Computed values

Pt deposition on the (111) face of Pt via thermal ALD half-cycles of Pt(acac)2 and CH3CH(CH3)OH, doses: 10 Pa for 2 s then 100 Pa for 10 s, with 5 s purges, acac: acetylacetonate by a mean-field microkinetic model on r2SCAN+rVV10//rev-vdW-DF2 (worse than guessing on published processes) (remark: this model missed its lab check; the model has no sink for the precursor's carbon, so any that stays limits growth; no growth of Pt, with solid C favoured; that may be false, as this functional puts deposition too far uphill) → net growth per cycle (GPC) of Pt at 100 °C 0.00 atoms/nm², net growth per cycle (GPC) of Pt at 200 °C 0.00 atoms/nm², net growth per cycle (GPC) of Pt at 300 °C 0.00 atoms/nm², net growth per cycle (GPC) of Pt at 400 °C 0.076 atoms/nm²
the gas-phase ligand exchange NbH3Cl2 + SiH4 → NbH4Cl + SiH3Cl by ωB97X-D3(BJ) → new Nb–H bond length in the first product 1.78 Å, MBO of the newly formed Nb–H bond in product 1 0.96, charge on Nb in the first product from Hirshfeld population analysis 0.66 e, newly formed Si–Cl bond distance in product 2 2.05 Å, MBO of the newly formed Si–Cl bond in product 2 1.13, Hirshfeld partial charge q(Si) in the second product 0.34 e
amorphous Ga2O3, Ga atom (bonded to 4 O; 3.35 Å from the defect) at an O vacancy holding one H (charge -1; as H on metal; the missing O was bonded to 3 Ga; nearest metals Ga at 1.5 Å, Ga at 1.8 Å, Ga at 2.2 Å, Ga at 3.3 Å and Ga at 3.4 Å) by r2SCAN (remark: such values missed their lab check; a learned potential made the glass; metals trap two of the electrons) → C_Q (e²qQ/h) of ⁷¹Ga -20.4 MHz, EFG tensor asymmetry 0.37
monoclinic hafnium(IV) oxide, strontium–tungsten complex (Sr_Hf–W_Hf), charge +1, spin 1/2, about C1 symmetry, nucleus: Sr with 7 O at 2.33 to 2.47 Å, part of the defect, 2.37 Å from the atom with the most spin by PBEsol on HSE06 geometries (remark: this charge is never the stable one) → nuclear quadrupole coupling constant of ⁸⁷Sr -66.1 MHz, Voronoi spin population of the atom 0.018 electrons